First-principles data

According to GFN1-xTB (tight binding), TiSnPt2S8 [C2/m, no. 12] (under biaxial strain of +1.2% in the (001) plane) (remark: doubtful: it relaxed to a cell whose proportions differ from the given one's by over 8%) has a hole mass (harmonic mean over directions) of 0.747 m_e, an energy relative to the unstrained cell of 1.131 meV/atom and a mean in-plane stress, positive in tension of 0.783 GPa. According to DFT-PBEsol, Pb2HfTiO6 [R3m] has a hole mass (harmonic mean over directions) of 0.594 m_e, a shear modulus (Hill average) of 44.54 GPa, a Young's modulus (Hill average) of 121.1 GPa, an elastic constant C11 of 256.4 GPa and an elastic constant C12 of 116.3 GPa. According to DFT-r2SCAN, AsI3 [R-3] (at 1 GPa) has a hole mass (harmonic mean over directions) of 0.902 m_e. According to r²SCAN+D3(BJ), Al4PAs3 [Pmm2] (+3% biaxial strain in the (001) plane) has a hole mass (harmonic mean over directions) of 0.283 m_e, an energy relative to the unstrained cell of 14.43 meV/atom and a mean in-plane stress, positive in tension of 3.415 GPa. At the PBE+D3(BJ) level, Si2GeO6 [C222, no. 21] (under biaxial strain of +1% in the (010) plane) (remark: doubtful) shows a hole mass (harmonic mean over directions) of 2.736 m_e. At the DFT-PBE level, Hf2ZrTiS8 [P-42m, no. 111] (external pressure of 5 GPa) (remark: doubtful) shows a hole mass (harmonic mean over directions) of 0.816 m_e. At the DFT-PBEsol level, In2GaAl3N6 [Cm, no. 8] shows a hole mass (harmonic mean over directions) of 0.593 m_e. According to DFT-PBEsol, MgZnSeTe [Pmm2, no. 25] (under biaxial strain of +1% in the (001) plane) has a hole mass (harmonic mean over directions) of 0.310 m_e, an energy relative to the unstrained cell of 0.815 meV/atom and a mean in-plane stress, positive in tension of 0.518 GPa.